Simulation summary

* monoclinic HfO2 (P21/c), S on O's site next to Ti on Hf's site, charge -1, spin 1/2, on the O site with 3 Hf at a mean 2.08 Å, about C1 symmetry, nucleus: Ti with 5 O at 1.91 to 2.20 Å and 1 S at 2.31 Å, part of the defect and with the most spin: DD-PBE0 on HSE06 geometries (remark: transition-metal guests' couplings missed their lab check; the orbital term is left out, and may be large) dipolar hyperfine constant T for ⁴⁷Ti (A∥ = a_iso + 2T) 16.6 MHz
* 4H-carborundum, substitutional Ti impurity at the Si site complexed with an O interstitial defect, 4H polytype, charge +1, spin 1/2, on the quasi-cubic site of Si, about Cs symmetry, nucleus: Ti with 1 O at 1.93 Å and 5 C at 1.97 to 2.83 Å, part of the defect, 2.35 Å from the atom with the most spin: PBEsol on HSE06 geometries (remark: transition-metal guests' couplings missed their lab check; the orbital term is left out, and may be large) dipolar hyperfine constant T for ⁴⁷Ti (A∥ = a_iso + 2T) 2.34 MHz